{"formula": "CH₃CH(CH₃)OH* → CH₃CH(CH₂)OH* + H* on Rh(111) at an hfac precoverage of 1.3 nm⁻²", "case": "1.57 nm² cell, hfac: hexafluoroacetylacetonate", "xc": "r²SCAN+rVV10//rev-vdW-DF2", "remark": "the same calculation in rev-vdW-DF2 missed its lab check on clean surfaces' barriers; the slab's lower magnetic state isn't used; the clean surface's cell may differ in width", "energy of the transition state less that on the clean surface, both relative to the gas [eV]": -0.60}
{"formula": "O vacancy near an interface of the La-doped HfO₂/SiO₂ bilayer on Si(001)", "case": "0.3 Å into the amorphous SiO2 from interface 3, the second interface of SiO2 with HfO2, total charge 0, reaction: the O vacancy + H2 → 2 H on its cations", "xc": "RPBE", "remark": "one path at one site in one model; not checked against measurements", "forward barrier [eV]": 0.18, "reverse barrier [eV]": 1.05, "reaction energy (final less initial state) [eV]": -0.87}
{"formula": "NH₂NH on Ir(211) in the presence of preadsorbed EtCp (1.6 ligands/nm²)", "case": "1.82 nm² cell", "xc": "optB88-vdW//rev-vdW-DF2", "remark": "the same calculation in rev-vdW-DF2 missed its lab check on clean surfaces", "formation energy (against NH3(g) and H2(g)) [eV]": 0.32}
{"formula": "surface RhCl(CO) splitting into RhCl and CO, all adsorbed, on Al/Rh-terminated RhAl(110) precovered with 4.0 Cl per nm²", "case": "1.01 nm² cell", "xc": "RPBE//rev-vdW-DF2", "remark": "the barrier may be too high, as the path starts above the reactants' lowest state", "reverse activation barrier from the separately adsorbed products [eV]": 0.66, "energy of the transition state less that on the clean surface, both relative to the gas [eV]": 0.53}